First-principles data

Compound & Space group & System & Method & Calculated minimum vertical band gap [eV] \\
\hline
trigonal AlB$_{2}$N$_{2}$P & P3m1, No. 156 & at p = 6 GPa & ωB97X & 6.767 \\
monoclinic AuCl$_{3}$ & P2$_{1}$/c, No. 14 & - & HSE06+D3 & 2.710 \\